Calculated properties

zirconium disilicide (ZrSi$_{2}$) [Cmcm], point defect $\mathrm{Zr_{i}}$ | PBEsol + transition-state theory with r2SCAN vibrations (remark: the same calculation in r2SCAN missed its lab check on diffusion in compounds; a lower path may exist) | log₁₀ of the defect's own diffusivity parallel to c (cm²/s, not multiplied by defect concentration) at 300 °C -7.2
the Co adatom on Si-terminated fluorite CoSi2(311), ideal cut, lowest-energy termination | r2SCAN + transition-state theory with r2SCAN vibrations (remark: this method missed its lab check on pure metals' adatoms; its lowest form is Si vacancy plus Si adatom plus Co adatom; the vibrations may not be converged with the k-points; a lower path may exist; the vibrations' electronic state is unsure; this ideal face wouldn't be stable in equilibrium) | log10 D$_{defect}$ (cm²/s) at 300 °C, ⊥ [0$\bar{1}$1] -16.5 | base-10 logarithm of the surface mass-transport coefficient δD in cm³ s⁻¹ across [0$\bar{1}$1] at 100 °C, stoichiometric material -41.2 | base-10 logarithm of the surface mass-transport coefficient δD in cm³ s⁻¹ across [0$\bar{1}$1] at 300 °C, stoichiometric material -30.4 | base-10 logarithm of the surface mass-transport coefficient δD in cm³ s⁻¹ across [0$\bar{1}$1] at 400 °C, stoichiometric material -27.4
calcium monosilicide (CaSi) [Cmcm], point defect $\mathrm{Ca_{i}}$ | PBEsol + transition-state theory with r2SCAN vibrations (remark: the same calculation in r2SCAN missed its lab check on diffusion in compounds; a lower path may exist) | base-10 logarithm of the b-axis defect diffusivity in cm²/s at 300 °C -13.5
PtAl2 [Fm-3m], interstitial Al | PBEsol + transition-state theory with r2SCAN vibrations (remark: the same calculation in r2SCAN missed its lab check on diffusion in compounds) | lg D of the migrating defect, D in cm² s⁻¹, 300 °C -12.3
niobium disilicide (NbSi$_{2}$) [P6$_{2}$22], point defect $\mathrm{Vac_{Nb}}$ | RPBE + transition-state theory with r2SCAN vibrations (remark: the same calculation in r2SCAN missed its lab check on diffusion in compounds; a lower path may exist) | log₁₀ of the defect's own diffusivity parallel to c (cm²/s, not multiplied by defect concentration) at 300 °C -39.7
hafnium disilicide (HfSi$_{2}$) [Cmcm], Hf–vacancy pair on the Si sublattice | r2SCAN + transition-state theory with r2SCAN vibrations (remark: this method missed its lab check on diffusion in compounds) | log₁₀ of the defect's own diffusivity parallel to c (cm²/s, not multiplied by defect concentration) at 300 °C -13.5
the Si adatom on Rh/Si-terminated MnP-type RhSi(101), top atoms shifted to the lowest form found in the cut's own cell | r2SCAN + transition-state theory with r2SCAN vibrations (remark: this method missed its lab check on pure metals' adatoms) | decimal logarithm of the defect diffusivity in cm²/s for surface migration along [010] at 300 °C -5.3 | log10(δD_s / cm³ s⁻¹) at 100 °C along [010], stoichiometric crystal -28.0 | log10(δD_s / cm³ s⁻¹) at 300 °C along [010], stoichiometric crystal -21.6 | log10(δD_s / cm³ s⁻¹) at 400 °C along [010], stoichiometric crystal -19.8
the Si vacancy on Si-terminated C54 TiSi2(111), top atoms shifted to the lowest form found in the cut's own cell, with a the shortest axis and c the longest | r2SCAN + transition-state theory with r2SCAN vibrations (remark: this method missed its lab check on pure metals' adatoms; its lowest form is 2 × Si vacancy plus Si adatom; a lower path may exist; a lower form of the defect may exist; the path runs obliquely to this direction) | log10 D$_{defect}$ (cm²/s) at 300 °C, ⊥ [$\bar{1}$10] -9.9 | base-10 logarithm of the surface mass-transport coefficient δD in cm³ s⁻¹ across [$\bar{1}$10] at 100 °C, stoichiometric material -29.2 | base-10 logarithm of the surface mass-transport coefficient δD in cm³ s⁻¹ across [$\bar{1}$10] at 300 °C, stoichiometric material -22.3 | base-10 logarithm of the surface mass-transport coefficient δD in cm³ s⁻¹ across [$\bar{1}$10] at 400 °C, stoichiometric material -20.3
Al$_{3}$Hf [I4/mmm], point defect $\mathrm{Vac_{Al}}$, D0_22 structure | RPBE + transition-state theory with r2SCAN vibrations (remark: the same calculation in r2SCAN missed its lab check on diffusion in compounds) | log10 of the defect diffusivity in the basal plane in cm²/s at 300 °C -10.4
ZrSi [Cmcm], Si on Zr's site paired with one Zr vacancy | RPBE + transition-state theory with r2SCAN vibrations (remark: the same calculation in r2SCAN missed its lab check on diffusion in compounds; a lower path may exist) | lg D of the migrating defect in the [100] direction (a axis), D in cm² s⁻¹, 300 °C -24.9
atomic Si adsorbed on the Ir/Si-terminated (010) facet of IrSi (structure type MnP), ideal bulk-truncated surface | PBEsol + transition-state theory with r2SCAN vibrations (remark: the same calculation in r2SCAN missed its lab check on pure metals' adatoms; the perfect crystal would probably distort at 0 K; this ideal face wouldn't be stable in equilibrium; the crystal distorts easily, so it may depend on the cell) | decimal logarithm of the defect diffusivity in cm²/s for surface migration along [100] at 300 °C -10.5
Si vacancy on the Si-terminated (101) surface of MnP-type NiSi, lowest-energy displacement pattern found for the top atoms in the termination's own unit cell | RPBE + transition-state theory with r2SCAN vibrations (remark: the same calculation in r2SCAN missed its lab check on pure metals' adatoms; a lower path may exist; this form of the face wouldn't be stable in equilibrium) | log10 D$_{defect}$ (cm²/s) at 300 °C, ⊥ [010] -15.4 | base-10 logarithm of the surface mass-transport coefficient δD in cm³ s⁻¹ across [010] at 100 °C, stoichiometric material -38.6 | base-10 logarithm of the surface mass-transport coefficient δD in cm³ s⁻¹ across [010] at 300 °C, stoichiometric material -28.9 | base-10 logarithm of the surface mass-transport coefficient δD in cm³ s⁻¹ across [010] at 400 °C, stoichiometric material -26.3
Si vacancy defect on the Fe$_{2}$P-type Pd$_{2}$Si(0001) surface terminated by both Pd and Si atoms, bulk-truncated surface, most stable termination | RPBE + transition-state theory with r2SCAN vibrations (remark: the same calculation in r2SCAN missed its lab check on pure metals' adatoms; the vibrations may not be converged with the k-points; the crystal distorts easily, so it may depend on the cell; may be far off, as the crystal is nearly unstable) | common logarithm of the diffusion coefficient of the individual defect in cm²/s at 300 °C -9.9 | base-10 logarithm of the surface mass-transport coefficient δD in cm³ s⁻¹ at 100 °C, stoichiometric material -29.3 | base-10 logarithm of the surface mass-transport coefficient δD in cm³ s⁻¹ at 300 °C, stoichiometric material -22.1 | base-10 logarithm of the surface mass-transport coefficient δD in cm³ s⁻¹ at 400 °C, stoichiometric material -20.0
Al$_{3}$Ni [Pnma], point defect $\mathrm{Vac_{Ni}}$ | r2SCAN + transition-state theory with r2SCAN vibrations (remark: this method missed its lab check on diffusion in compounds; a lower path may exist) | log₁₀ of the defect's own diffusivity parallel to c (cm²/s, not multiplied by defect concentration) at 300 °C -24.0
Cu3Al [Pmmn], Cu vacancy, with the a axis shorter than b | RPBE + transition-state theory with r2SCAN vibrations (remark: the same calculation in r2SCAN missed its lab check on diffusion in compounds) | lg D of the migrating defect in the [100] direction (a axis), D in cm² s⁻¹, 300 °C -8.1
Al$_{3}$Y [P6$_{3}$/mmc], point defect $\mathrm{Vac_{Al}}$ | r2SCAN + transition-state theory with r2SCAN vibrations (remark: this method missed its lab check on diffusion in compounds) | log10 of the defect diffusivity in the basal plane in cm²/s at 300 °C -19.1
Al vacancy on Al/Ni-terminated D513 Ni2Al3(01-11), bulk-truncated surface, most stable termination | RPBE + transition-state theory with r2SCAN vibrations (remark: the same calculation in r2SCAN missed its lab check on pure metals' adatoms; its lowest form is Ni vacancy plus Ni on Al's site; a lower form of the defect may exist; this ideal face wouldn't be stable in equilibrium) | log10 D$_{defect}$ (cm²/s) at 300 °C, ⊥ [100] -13.3 | base-10 logarithm of the surface mass-transport coefficient δD in cm³ s⁻¹ across [100] at 100 °C, stoichiometric material -44.5 | base-10 logarithm of the surface mass-transport coefficient δD in cm³ s⁻¹ across [100] at 300 °C, stoichiometric material -31.9 | base-10 logarithm of the surface mass-transport coefficient δD in cm³ s⁻¹ across [100] at 400 °C, stoichiometric material -28.4
Lu adatom on Al/Lu-terminated C15 Al2Lu(110), bulk-truncated surface, most stable termination | PBEsol + transition-state theory with r2SCAN vibrations (remark: the same calculation in r2SCAN missed its lab check on pure metals' adatoms; its lowest form is Lu on Al's site plus Al adatom; this ideal face wouldn't be stable in equilibrium) | decimal logarithm of the defect diffusivity in cm²/s for surface migration along [$\bar{1}$10] at 300 °C -16.6 | log10(δD_s / cm³ s⁻¹) at 100 °C along [$\bar{1}$10], stoichiometric crystal -39.3 | log10(δD_s / cm³ s⁻¹) at 300 °C along [$\bar{1}$10], stoichiometric crystal -28.9 | log10(δD_s / cm³ s⁻¹) at 400 °C along [$\bar{1}$10], stoichiometric crystal -26.0
Al$_{8}$Mo$_{3}$ [C2/m], Al–vacancy pair on the Mo sublattice, unit cell angle β = 101° | RPBE + transition-state theory with r2SCAN vibrations (remark: the same calculation in r2SCAN missed its lab check on diffusion in compounds; a lower path may exist; uses lower magnetic states in which it wasn't relaxed; the path runs obliquely to this direction; an unusually large prefactor, for which the harmonic approximation is untested) | log₁₀ of the defect's own diffusivity parallel to c (cm²/s, not multiplied by defect concentration) at 300 °C -45.1
Al$_{5}$W [P6$_{3}$22], point defect $\mathrm{Al_{i}}$ | RPBE + transition-state theory with r2SCAN vibrations (remark: the same calculation in r2SCAN missed its lab check on diffusion in compounds) | log₁₀ of the defect's own diffusivity parallel to c (cm²/s, not multiplied by defect concentration) at 300 °C -3.3
TaSi2 [P6222], Ta on Si's site paired with one Si vacancy | r2SCAN + transition-state theory with r2SCAN vibrations (remark: this method missed its lab check on diffusion in compounds) | log₁₀ of the defect's own diffusivity parallel to c (cm²/s, not multiplied by defect concentration) at 300 °C -16.9
extra Y atom adsorbed on the terminating Y layer of CrB-type YSi(010), bulk-truncated surface, most stable termination | RPBE + transition-state theory with r2SCAN vibrations (remark: the same calculation in r2SCAN missed its lab check on pure metals' adatoms; uses lower magnetic states in which it wasn't relaxed; this ideal face wouldn't be stable in equilibrium) | decimal logarithm of the defect diffusivity in cm²/s for surface migration along [001] at 300 °C -7.1 | log10(δD_s / cm³ s⁻¹) at 100 °C along [001], stoichiometric crystal -48.3 | log10(δD_s / cm³ s⁻¹) at 300 °C along [001], stoichiometric crystal -34.7 | log10(δD_s / cm³ s⁻¹) at 400 °C along [001], stoichiometric crystal -30.9
Al$_{3}$Li [Pm$\bar{3}$m], point defect $\mathrm{Li_{i}}$ | r2SCAN + transition-state theory with r2SCAN vibrations (remark: this method missed its lab check on diffusion in compounds) | lg D of the migrating defect, D in cm² s⁻¹, 300 °C -4.0
Au vacancy on Al-terminated fluorite AuAl2(111), bulk-truncated surface, most stable termination | RPBE + transition-state theory with r2SCAN vibrations (remark: the same calculation in r2SCAN missed its lab check on pure metals' adatoms; its lowest form is Al vacancy plus Al on Au's site; a lower path may exist; this ideal face wouldn't be stable in equilibrium) | common logarithm of the diffusion coefficient of the individual defect in cm²/s at 300 °C -10.7 | base-10 logarithm of the surface mass-transport coefficient δD in cm³ s⁻¹ at 100 °C, stoichiometric material -33.0 | base-10 logarithm of the surface mass-transport coefficient δD in cm³ s⁻¹ at 300 °C, stoichiometric material -23.8 | base-10 logarithm of the surface mass-transport coefficient δD in cm³ s⁻¹ at 400 °C, stoichiometric material -21.2